Computed values

When γ-Ge<sub>2</sub>SiN<sub>4</sub> (-1.5% biaxial strain in the (001) plane) is calculated with PBEsol, the density is 5.901 g/cm3, the mean nearest-neighbour distance is 1.838 angstrom, the shortest N nearest-neighbour distance is 1.786 angstrom, the longest N bond length in the first coordination shell is 2.003 angstrom and the strain perpendicular to the (001) plane is 1.173 %.
We ran r²SCAN on HfNb<sub>3</sub>N<sub>4</sub> (space group C2/m) and found that its density is 9.570 g/cm3, its mean nearest-neighbour distance is 2.235 angstrom, its a-axis length is 12.70 angstrom, its lattice constant b is 2.971 angstrom, its cell parameter along the c axis is 5.162 angstrom and its conventional unit-cell parameter β is 113.9 deg.
When AuNiIn<sub>2</sub> (space group P3m1) is calculated with PBEsol, the density is 10.64 g/cm3, the mean nearest-neighbour distance is 2.637 angstrom, the a-axis length is 3.265 angstrom, the cell parameter along the c axis is 8.205 angstrom and the average of the 12 shortest interatomic distances from the Au site is 2.985 angstrom.
We ran r²SCAN on Rb<sub>4</sub>HgP<sub>2</sub> (space group R-3m) and found that its density is 3.561 g/cm3, its mean nearest-neighbour distance is 3.003 angstrom, its a-axis length is 5.926 angstrom, its cell parameter along the c axis is 27.80 angstrom and its d<sub>avg</sub> (Rb site to first-shell neighbours) is 3.797 angstrom.
We ran PBEsol on Gd<sub>3</sub>Si<sub>2</sub> (space group P4/mbm) and found that its density is 7.516 g/cm3, its mean nearest-neighbour distance is 2.793 angstrom, its a-axis length is 7.504 angstrom, its cell parameter along the c axis is 4.143 angstrom and its d<sub>avg</sub> (Gd site to first-shell neighbours) is 3.035 angstrom.
We ran r²SCAN on Zr<sub>2</sub>PtCo<sub>3</sub>Si<sub>4</sub> (space group P-4m2) and found that its density is 7.966 g/cm3, its mean nearest-neighbour distance is 2.374 angstrom, its a-axis length is 3.837 angstrom, its cell parameter along the c axis is 9.437 angstrom and its d<sub>avg</sub> (Co site to first-shell neighbours) is 2.267 angstrom.
When OsAsSe (space group P21/c) is calculated with HSE06, the density is 10.88 g/cm3, the mean nearest-neighbour distance is 2.444 angstrom, the a-axis length is 6.078 angstrom, the lattice constant b is 6.067 angstrom, the cell parameter along the c axis is 6.156 angstrom and the conventional unit-cell parameter β is 112.3 deg. Measurements on OsAsSe (P21/c) find a density of 10.77 g/cm³ (arsenopyrite type, 298 K, X-ray density).
We ran PBEsol on GdAgOS (space group P4/nmm) and found that its density is 7.781 g/cm3, its mean nearest-neighbour distance is 2.453 angstrom, its a-axis length is 3.895 angstrom, its cell parameter along the c axis is 8.810 angstrom and its average of the 4 shortest interatomic distances from the S site is 2.646 angstrom.